Computed values

Crystal & Symmetry & Case & lab value & Functional & Remark & Result \\
\hline
Y-Ru-Ni compound Y$_3$Ru$_2$Ni & P4/mmm, no. 123 & - & - & DFT (r2SCAN) & - & a 3.403 Å; cell length c 10.05 Å; crystallographic density D$_x$ 7.527 g/cc; average nearest-neighbor distance 2.915 Å; minimum first-shell coordination distance d$_{min}$ of Y 2.898 Å; longest Y bond length in the first coordination shell 2.966 Å \\
CsMg4Bi3 & P4/mmm & - & - & DFT (r2SCAN) & - & a 4.819 Å; cell length c 11.69 Å; crystallographic density D$_x$ 5.244 g/cc; average nearest-neighbor distance 3.073 Å \\
Cr3Si-type Nb$_3$Rh & - & under biaxial strain of -2% in the (111) plane & unstrained Nb3Rh (A15, Pm-3n): a = 5.12 Å & DFT (r2SCAN) & - & a 5.118 Å; crystallographic density D$_x$ 9.463 g/cc; average nearest-neighbor distance 2.626 Å; minimum first-shell coordination distance d$_{min}$ of Rh 2.825 Å; longest Rh bond length in the first coordination shell 2.897 Å; lattice strain Δd/d$_0$ of the (111) planes 2.227 % \\
rubidium potassium gold sulfide RbKAu$_2$S$_2$ & Amm2, no. 38 & - & - & DFT (r2SCAN) & - & a 6.666 Å; lattice parameter b 6.496 Å; cell length c 8.037 Å; crystallographic density D$_x$ 5.559 g/cc; average nearest-neighbor distance 2.646 Å; average distance between S and its 2 nearest neighbours 2.319 Å \\
Ag-Ru compound Ag$_2$Ru$_5$ & I4/mmm, no. 139 & - & - & DFT (r2SCAN) & - & a 2.708 Å; cell length c 27.84 Å; crystallographic density D$_x$ 11.73 g/cc; average nearest-neighbor distance 2.646 Å \\
zirconium difluoride & R3m, no. 160 & - & - & HSE06+D3 & - & a 3.070 Å; cell length c 15.38 Å; crystallographic density D$_x$ 5.128 g/cc; average nearest-neighbor distance 2.238 Å; average distance between Zr and its 6 nearest neighbours 2.238 Å \\
Co2NiGe2 & R3m & -1.6% uniaxial strain along [11-20] & - & DFT (r2SCAN) & - & a 3.895 Å; cell length c 13.58 Å; crystallographic density D$_x$ 9.113 g/cc; average nearest-neighbor distance 2.341 Å; minimum first-shell coordination distance d$_{min}$ of Ni 2.347 Å; longest Ni bond length in the first coordination shell 3.046 Å \\
Al$_3$As$_2$Sb & I$\bar{4}$m2, no. 119 & under 6 GPa pressure & - & DFT (r2SCAN) & - & a 4.034 Å; cell length c 17.08 Å; crystallographic density D$_x$ 4.213 g/cc; average nearest-neighbor distance 2.446 Å; minimum first-shell coordination distance d$_{min}$ of As 2.422 Å; longest As bond length in the first coordination shell 2.424 Å \\
Mg-Ag-Zn-Hg compound Mg$_2$AgZn$_2$Hg & C2/m, no. 12 & under biaxial strain of +2.25% in the (001) plane & - & DFT (PBEsol) & - & a 9.410 Å; lattice parameter b 5.284 Å; cell length c 5.496 Å; crystallographic density D$_x$ 7.314 g/cc; average nearest-neighbor distance 2.817 Å; minimum first-shell coordination distance d$_{min}$ of Mg 3.113 Å \\
strontium iridium hydride Sr$_2$IrH$_5$ & I4mm, no. 107 & - & Sr2IrH5 (fluorite-type metal lattice, Fm-3m): density = 5.46 g/cm³ & hybrid DFT (HSE06) & - & a 5.328 Å; cell length c 7.837 Å; crystallographic density D$_x$ 5.560 g/cc; average nearest-neighbor distance 1.936 Å \\
Cu2ZnSnSeTe3 & Cm & - & - & DFT (r2SCAN) & - & a 8.489 Å; lattice parameter b 8.530 Å; cell length c 7.352 Å; crystallographic density D$_x$ 5.897 g/cc; average nearest-neighbor distance 2.513 Å; conventional unit cell angle β 125.1 degrees \\
Nb-Co-Cu-Al compound NbCoCuAl & F$\bar{4}$3m, no. 216 & - & - & DFT (r2SCAN) & - & a 5.968 Å; crystallographic density D$_x$ 7.574 g/cc; average nearest-neighbor distance 2.584 Å \\
indium oxide & C2/m, no. 12 & uniaxially strained by +3% along [100] & unstrained In2O3 (cubic, Ia-3): density = 7040 kg/m³ & hybrid DFT (HSE06) & - & a 14.10 Å; lattice parameter b 3.302 Å; cell length c 8.103 Å; crystallographic density D$_x$ 7.453 g/cc; average nearest-neighbor distance 2.111 Å; minimum first-shell coordination distance d$_{min}$ of In 2.070 Å \\
InAl2NP2 & Imm2 & at 2 GPa & - & DFT (r2SCAN) & - & a 3.745 Å; lattice parameter b 11.00 Å; cell length c 5.222 Å; crystallographic density D$_x$ 3.779 g/cc; average nearest-neighbor distance 2.086 Å; minimum first-shell coordination distance d$_{min}$ of In 2.244 Å \\
barium strontium telluride Ba$_2$SrTe$_3$ & P$\bar{3}$m1, no. 164 & - & - & DFT (r2SCAN) & - & a 4.909 Å; cell length c 12.04 Å; crystallographic density D$_x$ 4.926 g/cc; average nearest-neighbor distance 3.454 Å \\
BaPbMgO$_2$Br$_2$ & Cm, no. 8 & - & - & DFT (r2SCAN) & doubtful: two programs disagree under PBEsol & a 12.21 Å; average Mg-site bond length (2 nearest neighbors) 1.942 Å \\